Calculated properties

monoclinic Hg4 S1 Se1 Te2 (Pm, monoclinic) by PET-OMat-S (machine-learned potential) → energy of mixing ΔE_mix (reference states: Hg₂SeTe and Hg₂STe, both in space group P3m1) -0.379 meV/atom